{"formula": "O vacancy near the interface of HfO2/SiO2 on Si(110)", "case": "0.6 Å into the amorphous SiO2 from interface 2, the first interface of SiO2 with HfO2, at a site bonded to 2 Hf + 1 Si, Fermi level at the VBM of Si, against O2 molecules", "xc": "HISS", "remark": "one site in one model; not checked against measurements", "defect formation energy E_f for q = 0 [eV]": 6.23}
{"formula": "CH2C(C)O adsorbed on the Ru(10-15) surface", "xc": "rev-vdW-DF2", "remark": "this method missed its lab check", "formation energy relative to CH4(g), H2O(g) and H2(g) [eV]": 1.95}
{"formula": "AlH(hexafluoroacetylacetonato) on the (111) surface of rhodium", "case": "hfac: hexafluoroacetylacetonate", "xc": "r²SCAN+rVV10//rev-vdW-DF2", "remark": "the same calculation in rev-vdW-DF2 missed its lab check; the slab's lower magnetic state isn't used", "formation energy (reference states: Al(s), H2O(g), CH4(g), HF(g), H2(g)) [eV]": 5.53}
{"formula": "N on O's site in amorphous In-Ga-Zn oxide (In:Ga:Zn = 5:1:6)", "case": "at an O site originally bonded to Zn at 1.94 Å, Zn at 1.97 Å, Zn at 2.03 Å, In at 2.10 Å, Fermi level at the conduction band minimum, against ½N2 and ½O2", "xc": "HISS", "remark": "a learned potential made the glass; not checked against measurements, and a related check on crystals missed; one site in one model", "E^f (q = +1) [eV]": 6.06, "E^f (q = -1) [eV]": 4.32}
{"formula": "O_i in low-density a-InGaZnO4 (ρ = 5.53 g/cm³)", "case": "at a site where it rests at charge 0 as a peroxide ion, with O bonded to Zn at 1.98 Å, In at 2.17 Å, and O bonded to Ga at 1.99 Å, Zn at 2.05 Å, In at 2.57 Å, Fermi level at the conduction band minimum, against ½O2", "xc": "r2SCAN", "remark": "a learned potential made the glass; not checked against measurements, and a related check on crystals missed; one site in one model", "E^f (q = 0) [eV]": 0.81, "E^f (q = -2) [eV]": -0.62}
{"formula": "O vacancy holding two H in amorphous In2O3", "case": "mean over sites, Fermi level at the conduction band minimum, against ½O2 and ½H2", "xc": "DD-PBE0", "remark": "a learned potential made the glass; not checked against measurements", "E^f (q = +2) [eV]": 2.02, "E^f (q = 0) [eV]": 3.87}
{"formula": "cyclo-SiSiSi adsorption structure on Ir(111)", "xc": "RPBE//rev-vdW-DF2", "remark": "the same calculation in rev-vdW-DF2 missed its lab check; an adsorbate's atoms are at most weakly bonded to each other", "formation energy ΔE_f with respect to gaseous SiH4 and H2 [eV]": -3.36}
{"formula": "interstitial H near the Al2O3/GaN(0001) interface", "case": "5.1 Å into the GaN from interface 2, the N face, (000-1), of GaN against Al2O3, bonded to 1 N at charge +1, bonded to 3 Ga at charge -1, Fermi level at the VBM of GaN, against H2 molecules", "xc": "r2SCAN", "remark": "one site in one model; not checked against measurements", "defect formation energy E_f for q = +1 [eV]": -0.31, "defect formation energy E_f for q = 0 [eV]": 2.91, "defect formation energy E_f for q = -1 [eV]": 4.32}